Formula; Case; Method; Remark; d_min(H_molecule–O_surface) [angstrom]; Bader charge of the adsorbate [e]
amorphous SiO2 with 4.1 OH per nm²; "H2 adsorbed on a full inhibitor layer of pivalic acid (bound by tBuCOOH + OH* → C5H9O2* + H2O; 2.8 per nm²), 1.45 nm² cell"; r2SCAN+rVV10; "one patch of a glass that a learned potential made; the slab has a lower form"; 2.75; 0.00